Formula  Space group  Method  Result
thallium titanium bromide TlTi$_2$Br$_6$  C2/m  r²SCAN+U+rVV10  band centre from the valence band top (filled shells, Br 4p) -3.52 eV
sodium thallium silver bromide Na$_2$Tl$_3$AgBr$_6$  C2/m  r²SCAN+rVV10  band centre from the valence band top (filled shells, Br 4p) -2.21 eV
monoclinic Ho2Se6Tl2U  C2/m  r²SCAN+rVV10  band centre from the valence band top (filled shells, U 5f) -0.58 eV; electrons per atom (filled shells, Se 4p) 4.5; band centre from the valence band top (filled shells, Se 4p) -2.39 eV
K2CuP3S9  P21/c  r²SCAN+rVV10  band centre from the valence band top (filled shells, S 3p) -3.11 eV
potassium gadolinium copper sulfide KGd$_2$CuS$_4$  Cmcm  r2SCAN meta-GGA  band centre from the valence band top (filled shells, Cu 3d) -1.77 eV; electrons per atom (filled shells, S 3p) 4.8; band centre from the valence band top (filled shells, S 3p) -2.82 eV
Ba4US6  R-3c  r²SCAN+rVV10  band centre from the valence band top (filled shells, S 3p) -2.70 eV
LaRbSeTe  R3m  r²SCAN+rVV10  band centre from the valence band top (filled shells, Te 5s) -9.36 eV; electrons per atom (filled shells, Te 5p) 4.8; band centre from the valence band top (filled shells, Te 5p) -0.99 eV; electrons per atom (filled shells, Se 4p) 4.9; band centre from the valence band top (filled shells, Se 4p) -1.62 eV
cesium gallium bromide CsGaBr$_3$  P2$_1$/c  r²SCAN+rVV10  band centre from the valence band top (filled shells, Br 4p) -1.91 eV
copper aluminum chromium sulfide CuAl$_2$Cr$_3$S$_8$  R3m  r2SCAN meta-GGA  band centre from the valence band top (filled shells, S 3p) -3.47 eV
rubidium thallium selenide RbTlSe  P3m1  r²SCAN+rVV10  band centre from the valence band top (filled shells, Se 4p) -1.35 eV
potassium gallium bromide KGaBr$_4$  R3c  r²SCAN+rVV10  band centre from the valence band top (filled shells, Br 4p) -1.16 eV
cubic AlCl6Cs2K  Fm-3m  r²SCAN+rVV10  band centre from the valence band top (filled shells, Cl 3p) -1.26 eV
cadmium indium bromide CdIn$_2$Br$_4$  Pbam  r²SCAN+rVV10  band centre from the valence band top (filled shells, Br 4p) -2.62 eV
BaAl2Te4  P4/nbm  r²SCAN+rVV10  band centre from the valence band top (filled shells, Te 5p) -1.68 eV
potassium lithium indium phosphide K$_2$LiInP$_2$  Ibam  r²SCAN+rVV10  band centre from the valence band top (filled shells, P 3p) -1.52 eV
AuS$_3$Sb  P2$_1$/c  r²SCAN+rVV10  band centre from the valence band top (filled shells, S 3p) -2.63 eV
rubidium thallium telluride RbTlTe$_5$  Cm  r²SCAN+rVV10  band centre from the valence band top (filled shells, Te 5s) -11.17 eV; electrons per atom (filled shells, Te 5p) 4.2; band centre from the valence band top (filled shells, Te 5p) -2.71 eV
Ba14Sn3As12  R3  r²SCAN+rVV10  band centre from the valence band top (filled shells, As 4s) -9.35 eV; electrons per atom (filled shells, As 4p) 4.7; band centre from the valence band top (filled shells, As 4p) -1.18 eV
lithium tin antimonide Li$_4$SnSb$_2$  R$\bar{3}$m  r2SCAN meta-GGA  band centre from the valence band top (filled shells, Sb 5p) -1.97 eV
cesium sodium thorium chloride CsNaThCl$_6$  P$\bar{3}$1c  r²SCAN+rVV10  band centre from the valence band top (filled shells, Cl 3p) -0.74 eV
cesium potassium promethium chloride Cs$_2$KPmCl$_6$  P2$_1$/c  r²SCAN+rVV10  band centre from the valence band top (filled shells, Cl 3p) -0.66 eV
thallium nickel chloride Tl$_2$NiCl$_5$  P4/mmm  r²SCAN+U+rVV10  band centre from the valence band top (filled shells, Cl 3p) -1.83 eV
potassium lithium thorium bromide KLiThBr$_6$  P$\bar{3}$1c  r²SCAN+rVV10  band centre from the valence band top (filled shells, Br 4p) -0.92 eV
zinc indium tin antimonide ZnIn$_2$SnSb$_4$  I$\bar{4}$2m  r²SCAN+rVV10  band centre from the valence band top (filled shells, Sn 5s) -7.99 eV; electrons per atom (filled shells, Sn 5p) 2.4; electrons per atom (filled shells, Sb 5s) 1.6; band centre from the valence band top (filled shells, Sb 5s) -9.44 eV; electrons per atom (filled shells, Sb 5p) 3.7; band centre from the valence band top (filled shells, Sb 5p) -2.66 eV
ZnIn2S4  R3m  r²SCAN+rVV10  band centre from the valence band top (filled shells, S 3p) -3.16 eV
AgGa5Te8  P-42m  r²SCAN+rVV10  band centre from the valence band top (filled shells, Te 5s) -11.41 eV; electrons per atom (filled shells, Te 5p) 4.3; band centre from the valence band top (filled shells, Te 5p) -2.94 eV
Mn$_2$S$_6$Te  C2/m  r²SCAN+rVV10  band centre from the valence band top (filled shells, S 3p) -3.44 eV
PaTiI6  P-31m  r²SCAN+U+rVV10  band centre from the valence band top (filled shells, I 5p) -2.97 eV
rubidium barium dysprosium bromide RbBaDyBr$_6$  P$\bar{3}$1c  r²SCAN+rVV10  band centre from the valence band top (filled shells, Br 4p) -1.01 eV
CsGaSe$_2$-mC64  -  r²SCAN+rVV10  band centre from the valence band top (filled shells, Se 4p) -1.56 eV
MnIn2SnCl6  R-3  r²SCAN+U+rVV10  band centre from the valence band top (filled shells, Sn 5s) -4.73 eV; electrons per atom (filled shells, Sn 5p) 1.3; electrons per atom (filled shells, Cl 3p) 5.5; band centre from the valence band top (filled shells, Cl 3p) -2.91 eV
lead gold iodide Pb$_2$AuI$_7$  P$\bar{1}$  r²SCAN+rVV10  band centre from the valence band top (filled shells, I 5p) -1.56 eV